DFT results

r2SCAN+rVV10 predicts that the reaction nPrCOOH → C4H7O2* + H* (by O-H scission; nPrCOOH = butanoic acid) on a-Al2O3 with an OH site density of 7.2 sites/nm² (supercell area of 1.11 nm²) (remark: this method missed its lab check on barriers; one patch of a glass that a learned potential made; the slab has a lower form) has a barrier height measured from the adsorbed state of 0.31 eV and a transition-state energy relative to the separated reactants of -1.24 eV.
LAK on r2SCAN geometries predicts that an O atom (bonded to 2 In and 1 Ga; 3.66 Å from the defect) at an O vacancy (charge 0; the missing O was bonded to 3 In; nearest metals In at 1.8 Å, In at 2.2 Å, In at 2.3 Å, In at 2.8 Å and Ga at 3.8 Å) in amorphous In-Ga oxide (In:Ga = 3:1) (remark: such values missed their lab check; a learned potential made the glass) has a C_Q(¹⁷O) of 2.71 MHz.
r2SCAN with a full core hole predicts that an O atom (neighbours Zn at 2.02 Å (which has 4 O), Zn at 2.06 Å (4 O), In at 2.20 Å (6 O)) in amorphous In-Ga-Zn oxide (In:Ga:Zn = 5:1:3) (defect-free, quenched sample 3, 1 eV broadening, energy scale calibrated to ZnO's measured peak) (remark: such values missed their lab check; a learned potential made the glass) has an onset energy of the oxygen K-edge NEXAFS spectrum at the 0.25 Mb level of 530.85 eV, an absorption-weighted mean photon energy ⟨E⟩ at the O K edge from 528 to 548 eV of 538.22 eV, an O K-edge XAS peak position (1st of 3 peaks) of 533.1 eV, an absorption peak position E_peak at the O K edge (peak 2 of 3) of 536.6 eV and an O K-edge XAS peak energy E_peak (3rd of 3) of 541.1 eV.
scalar-relativistic Hartree-Fock gives an isolated system of one neutral chlorine atom and one neutral zinc atom (classical trajectories on the repulsive branch of the lowest potential curve found, at the stated c.m. energy) (remark: not checked against measurements) a transport cross section at 100 eV of 3.23 Å², a transport cross section at 300 eV of 1.88 Å², a transport cross section at 1000 eV of 0.987 Å² and a transport cross section at 3000 eV of 0.471 Å².
DFT-HSE06 gives nitrogen vacancy near the Al2O3/GaN(0001) interface (4.1 Å into GaN from interface 1, Ga-polarity (0001) face of GaN touching Al2O3, 4 bonds to Ga) (remark: one site in one model) an integrated spin density in charge state 0 of 1 μB, a shortest distance between Ga atoms on opposite sides of the vacancy, charge state 0 of 2.92 Å and a Hirshfeld spin moment of the Ga atom carrying the most spin, charge state 0 of 0.18 μB.
HSE06 on r2SCAN+rVV10 geometries predicts that the 8-formula-unit SrTiO3 perovskite supercell with 4 Zr substituted for Ti (one quasi-random structure, cell and atomic positions fully optimized) (remark: not checked against measurements) has a ΔE_f w.r.t. 0.5 SrTiO3 + 0.5 SrZrO3 (both perovskite) of 88.6 meV per formula unit.
DFT-r2SCAN gives substitutional F on the O site in amorphous Ga-Zn-O (Ga:Zn = 1:1) (charge -1, as a fluoride ion, with two electrons trapped near it, with F bonded to Ga at 2.06 Å, Ga at 2.23 Å, Ga at 2.29 Å) (remark: a learned potential made the glass) a largest harmonic vibrational wavenumber with only the defect atoms free to move of 319 cm^-1 and an AIM charge q(F) of that atom of -0.83 e.
ωB97M-V//ωB97X-D3(BJ) gives the gas-phase dissociation SiBr(OMe)3 → Si(OMe)3 + Br (remark: not checked against measurements) a BDE(0 K) of 4.45 eV.